DFT results

At the hybrid DFT (HSE06) level, BiSb3Y4 (Cmmm) (remark: doubtful: it includes the strain energy of another functional's geometry) shows an E_f of -1.33 eV/atom.
According to hybrid DFT (HSE06), AuSbZn (P6_3mc) (remark: doubtful: it includes the strain energy of another functional's geometry) has an E_f of -0.05 eV/atom.
According to MACE-MPA-0 (machine-learned potential), TaNb2Ru8Co (Cm) has an E_f of -0.14 eV/atom.
According to OFR2, C2GaW3 (P6_3/mmc) (remark: doubtful: it includes the strain energy of another functional's geometry) has an E_f of 0.14 eV/atom.
At the RPA@PBEsol level, Ni6PbZn (P-6m2) (remark: doubtful: it includes the strain energy of another functional's geometry) shows an E_f of 0.01 eV/atom.
At the DFT (LDA) level, GeS2Sb2Te2 (Pmm2) (remark: doubtful: it includes the strain energy of another functional's geometry) shows an E_f of -0.09 eV/atom.
At the MS-B86bl level, P2RbTlZn2 (P-3m1) shows an E_f of -0.20 eV/atom.
According to DFT (LDA), CaGeHg (Pnma) has an E_f of -0.58 eV/atom.
According to WC, AgCuSnY (F-43m) has an E_f of -0.40 eV/atom.
At the AM05 level, ordered Sn0.875Si0.125 (Cm) shows an E_f of 0.08 eV/atom.
According to PET-OMAD-S (machine-learned potential), Cu2Sc4AsPSe4 (C222) has an E_f of -0.93 eV/atom.
At the r2SCAN-L level, Au5Fe (C2/m) (remark: doubtful: it includes the strain energy of another functional's geometry) shows an E_f of 0.09 eV/atom.
At the DFT (PBEsol) level, LuLi4 (I4/m) shows an E_f of 0.12 eV/atom.
According to hybrid DFT (HSE06), AuK2Rb3Sb2 (R-3m) has an E_f of -0.52 eV/atom.
At the WC level, CuGe2LuNi (I-4m2) (remark: doubtful: it includes the strain energy of another functional's geometry) shows an E_f of -0.57 eV/atom.
According to SevenNet-l3i5 (machine-learned potential), Al3As4Ga2N (R3m) has an E_f of -0.36 eV/atom.